Simulation summary

KCO2H (space group Cmcm) (ε_biax = -2% in the (100) plane) was studied in HSE06 hybrid DFT, where its d_max from K to its first coordination shell equals 3.516 Å and its (100) out-of-plane strain equals 1.227 %.